DFT results

| formula | system | theory | remark | common logarithm of the reaction rate constant over the barrier (s⁻¹) at T = 300 °C | common logarithm of the reaction rate constant over the barrier (s⁻¹) at T = 400 °C | common logarithm of the reaction rate constant over the barrier (s⁻¹) at T = 500 °C |
|---|---|---|---|---|---|---|
| H:Ge(001)-2×1 with one Sn atom paired with the first atom in its dimer | reaction H* + H* → H2(g) (recombinative desorption) at neighbouring atoms of two dimers in one row (Ge-H and Ge-H), 2.56 nm² cell | transition-state theory on rev-vdW-DF2//r2SCAN+rVV10 | r2SCAN+rVV10 missed its lab check on barriers | 1.9 | 3.6 | 4.8 |